DyFe4Si2 [Pnnm]; r2SCAN meta-GGA; formation energy: -0.40 eV/atom
MgNi2P4 [Fddd]; r2SCAN meta-GGA; formation energy: -0.35 eV/atom
Tb4CdS2 [Cmcm]; r2SCAN meta-GGA; formation energy: -1.45 eV/atom
K2S3O6 [Pnma]; r2SCAN meta-GGA; formation energy: -1.60 eV/atom; vs observed: formation enthalpy = -1678.2 kJ/mol (K5_1 type, 298 K)
MnGa4 [Pnnm]; r2SCAN meta-GGA; formation energy: -0.03 eV/atom
PtCrO4 [Cmmm]; HSE06 hybrid DFT; formation energy: -1.19 eV/atom
BaRh2Si9 [C2/c]; r2SCAN meta-GGA; formation energy: -0.39 eV/atom
MgPd4Au4 [I4/mmm]; r2SCAN meta-GGA; formation energy: -0.30 eV/atom
Ca2AgZn3 [Cm]; r2SCAN meta-GGA; formation energy: -0.31 eV/atom
AlB2-type ThNi2; r2SCAN meta-GGA; formation energy: -0.37 eV/atom
Si2BP [I-42d]; r2SCAN meta-GGA; formation energy: -0.20 eV/atom
Rb2LiVS4 [Fddd]; r2SCAN meta-GGA; formation energy: -1.39 eV/atom
NaCo4B4 [P42/n]; r2SCAN meta-GGA; formation energy: -0.18 eV/atom
Cd2Ge2As3P [C2]; HSE06 hybrid DFT; formation energy: -0.14 eV/atom
La3Th3Si4 [Amm2]; r2SCAN meta-GGA; formation energy: -0.67 eV/atom
CaGa2O4 [C2]; r2SCAN meta-GGA; formation energy: -2.41 eV/atom
Tl2HgSnSe4 [I-42m]; r2SCAN+rVV10; formation energy: -0.44 eV/atom
Hf2ZrSi2 [Pmc21]; r2SCAN meta-GGA; formation energy: -0.88 eV/atom
Lu3Fe2Si3 [Cmcm]; r2SCAN meta-GGA; formation energy: -0.65 eV/atom
C2Cl4F2 [C2/m]; rev-vdW-DF2; formation energy: -0.73 eV/atom
Ti4GeN3 [P63/mmc]; r2SCAN meta-GGA; formation energy: -1.62 eV/atom
La3MnRuS7 [P21]; r2SCAN meta-GGA; formation energy: -1.73 eV/atom
ZrGeSb [P4/nmm]; r2SCAN meta-GGA; formation energy: -0.65 eV/atom
Ba3FeNb2O9 [P-3m1]; r2SCAN meta-GGA; formation energy: -2.98 eV/atom